First-principles data

Ni2CaGe2 [I4/mmm] by r2SCAN+rVV10 -> density 6.22 g/cm³, energy above competing phases -43 meV/atom, cohesive energy 4.60 eV/atom, states at Fermi level 0.59 per eV per atom
K2AuBi [Cmcm] by rev-vdW-DF2 -> density 5.77 g/cm³, energy above competing phases -27 meV/atom
MoCaF6 [R-3] by r2SCAN+U -> density 3.18 g/cm³, energy above competing phases -29 meV/atom
WSeS [Pnma] by r2SCAN+rVV10 -> density 8.35 g/cm³, energy above competing phases 2 meV/atom, cohesive energy 5.49 eV/atom
Ga3Mg3Li [Cmcm] by DFT-r2SCAN -> density 3.58 g/cm³, energy above competing phases 59 meV/atom, cohesive energy 2.34 eV/atom, states at Fermi level 0.32 per eV per atom
rucklidgeite (PbBi2Te4) [R-3m] by vdW-DF-cx -> density 7.99 g/cm³, energy above competing phases -4 meV/atom [experiment: density = 7.92 g/cm³ (trigonal)]
orthorhombic LaScO3 [Pnma] by DFT-r2SCAN -> density 5.78 g/cm³, energy above competing phases -63 meV/atom, cohesive energy 7.13 eV/atom [experiment: density = 5.786 g/cm³ (perovskite, from unit-cell volume)]
Ga2CuLa [Cmmm] by DFT-r2SCAN -> density 6.96 g/cm³, energy above competing phases 40 meV/atom, cohesive energy 3.95 eV/atom, states at Fermi level 0.65 per eV per atom
Ho5S7 [C2/m] by DFT-PBEsol -> density 6.70 g/cm³, energy above competing phases 16 meV/atom, states at Fermi level 0.12 per eV per atom
γ-tellurium dioxide [P2_12_12_1] by DFT-r2SCAN -> density 5.58 g/cm³, energy above competing phases -64 meV/atom, cohesive energy 3.71 eV/atom [experiment: TeO2 (P41212): cohesive energy = 3.57 eV per atom (heats of formation); TeO2 (paratellurite, P43212): density = 6.018 g/cm³ (X-ray)]
Os4CeB4 [P4_2/n] by DFT-r2SCAN -> density 13.76 g/cm³, energy above competing phases -53 meV/atom, cohesive energy 7.27 eV/atom, states at Fermi level 0.00 per eV per atom
YHo3 [P6_3/mmc] by DFT-PBEsol -> density 8.05 g/cm³, energy above competing phases 10 meV/atom, states at Fermi level 1.81 per eV per atom
Cs2AgNdBr6 [Fm-3m] by r2SCAN+rVV10 -> density 4.56 g/cm³, energy above competing phases 17 meV/atom
Ca3Fe3SbSi2O14 [P321] by r2SCAN+U+rVV10 -> density 3.99 g/cm³, energy above competing phases 56 meV/atom
Ba5As3O [I4/mcm] by DFT-r2SCAN -> density 5.19 g/cm³, energy above competing phases 40 meV/atom, cohesive energy 4.04 eV/atom
Ag2InBSe4 [I-4] by r2SCAN+rVV10 -> density 5.90 g/cm³, energy above competing phases 29 meV/atom, cohesive energy 3.57 eV/atom